Computed values

When CsGaSe3 (Cc) (+4.5% shear strain between [100] and [010]) is calculated with DFT (r2SCAN) (remark: doubtful), the electron band mass is 0.98 m₀. When ordered Mg0.5Cd0.5CN2 (R-3m) is calculated with DFT (r2SCAN), the electron band mass is 0.88 m₀. When Lu2ScAlO6 (C2/m) is calculated with vdW-DF2, the electron band mass is 0.55 m₀. We ran hybrid DFT (HSE06) on CsSrCO3F (P-6m2) and found that its electron band mass is 0.52 m₀.